alpha-Sr2VO4 was studied in DFT (PBEsol) (remark: doubtful: it includes the strain energy of another functional's geometry), where its ΔEf equals -2.88 eV per atom.
Within revPBE, Y3NiPd2Al3 (P-6) (remark: doubtful: it includes the strain energy of another functional's geometry) is found to have a ΔEf of -0.76 eV per atom.
Within PBE+rVV10L, orthorhombic Zr2TiSnN4Cl4 (#42) (remark: doubtful: it includes the strain energy of another functional's geometry) is found to have a ΔEf of -1.37 eV per atom.
trigonal Si8GeC5Sn2 (#156) was studied in DFT-LDA (remark: doubtful: it includes the strain energy of another functional's geometry), where its ΔEf equals 0.58 eV per atom.